Formula  Symmetry  System  Method  Remark  Substitution energy [eV]
Se3Ta  P21/m, no. 11  gold dopant on a tantalum site (site 1 of 2), 1 out of 12  rMS-RPBEl  doubtful: it includes the strain energy of another functional's geometry  4.4
MgP2  Cmce  Sn substituting for P (4-fold site), 1 in 24  LDA  doubtful: it includes the strain energy of another functional's geometry  1.6
AgBa2Ir3Sn4  C222, no. 21  lead dopant on a tin site (site 1 of 3), 1 out of 12  HSE06  -  0.7
vacancy-ordered double perovskite Cl6HfRb2  -  tantalum dopant on a hafnium site, 1 out of 4  r²SCAN  -  3.5
Mo4Nb3W  P4/mmm, no. 123  vanadium dopant on a tungsten site, 1 out of 4  PET-OMAD-S (machine-learned potential)  -  -0.1
Ga2Se2SrTe2  Cccm, no. 66  antimony dopant on a selenium site, 1 out of 8  r2SCAN+rVV10  doubtful: it includes the strain energy of another functional's geometry  2.3
spinel Ga2O4Zn  -  hafnium dopant on a gallium site, 1 out of 8  r²SCAN  doubtful  -1.8
F7K2Mn2Rb  I4/mmm, no. 139  aluminum dopant on a manganese site, 1 out of 4  PBEsol  not the ground state  -1.9
STi  P-6m2, no. 187  oxygen dopant on a sulfur site, 1 out of 18  r²SCAN  doubtful  -0.7
V  Im-3m  Ag substituting for V, 1 in 54  PBEsol  doubtful  0.6
SnTe2Y3  C2/m, no. 12  zirconium dopant on an yttrium site (site 2 of 2), 1 out of 15  HSE06  doubtful: it includes the strain energy of another functional's geometry  1.7
α-Cr2Ti  -  silicon dopant on a titanium site, 1 out of 8  r²SCAN  -  0.2
Ni3O8V2  Cmce, no. 64  fluorine dopant on an oxygen site (site 2 of 3), 1 out of 16  TM  doubtful: it includes the strain energy of another functional's geometry  -0.1
AgGaLa6  C2/m, no. 12  copper dopant on a silver site, 1 out of 4  r²SCAN  -  0.4
Al2HfNb2  P4/mbm, no. 127  germanium dopant on an aluminum site, 1 out of 12  r2SCAN+rVV10  -  -1.0
Al4AsIn2N5  P3m1, no. 156  gallium dopant on an indium site (site 1 of 2), 1 out of 6  optB86b-vdW  doubtful: it includes the strain energy of another functional's geometry  -1.4
F6GaTi  R-3, no. 148  tin dopant on a titanium site, 1 out of 4  r2SCAN+rVV10  doubtful: the run may have ended in a false, metastable or unconverged electronic or spin state  4.1
Hf2S7SeZr2  P3m1, no. 156  phosphorus dopant on a sulfur site (site 1 of 7), 1 out of 28  r2SCAN-L  doubtful: it includes the strain energy of another functional's geometry  2.7
CaGa5Pt  P4/mmm, no. 123  cadmium dopant on a gallium site (12-fold site), 1 out of 20  PET-OMAD-S (machine-learned potential)  -  0.2
In3Au3PdSn2  P3m1  Cd substituting for Sn (10-fold site), 1 in 8  PET-OMat-S (machine-learned potential)  -  -0.1
AgCu2SbTe4  I-42m, no. 121  arsenic dopant on a tellurium site, 1 out of 20  PBEsol  -  0.4
modified-fluorite O2Ru  -  nitrogen dopant on an oxygen site, 1 out of 32  HSE06  doubtful: it includes the strain energy of another functional's geometry  2.8
A15 Mo3Si  Pm-3n, no. 223  rhenium dopant on a silicon site, 1 out of 8  rev-vdW-DF2  doubtful: it includes the strain energy of another functional's geometry  1.9
Ti3Ta2Al2C3  R3m  Hg substituting for Al (next to 6 Al, 3 Ta and 3 Ti), 1 in 8  PBEsol  -  0.6
Ag2GeHgS3Te  Cm, no. 8  phosphorus dopant on a tellurium site, 1 out of 4  MS1  doubtful: it includes the strain energy of another functional's geometry  0.8
As4Cd2Ge  Pnma, no. 62  antimony dopant on a cadmium site, 1 out of 8  PBEsol  doubtful  1.2
monoclinic HfMo2O8  C2/c, no. 15  zirconium dopant on a hafnium site, 1 out of 4  r2SCAN+rVV10  doubtful: it includes the strain energy of another functional's geometry  0.1
O7WY3  C2221, no. 20  selenium dopant on an oxygen site (site 2 of 5), 1 out of 28  vdW-DF2  doubtful: it includes the strain energy of another functional's geometry  6.6
Mo5Ta4  I4/mmm, no. 139  niobium dopant on a tantalum site, 1 out of 12  r²SCAN  -  0.1
IrCoPt  I4mm  Ni substituting for Ir, 1 in 18  r2SCAN+rVV10  doubtful: it includes the strain energy of another functional's geometry  -0.2
Mg2Pt9Ag  P4/mmm  Cu substituting for Mg, 1 in 4  r2SCAN+SOC  -  2.0
BaCd2K2Te4  P-1, no. 2  copper dopant on a cadmium site, 1 out of 6  PET-OMat-S+D3(BJ) (machine-learned potential)  -  1.2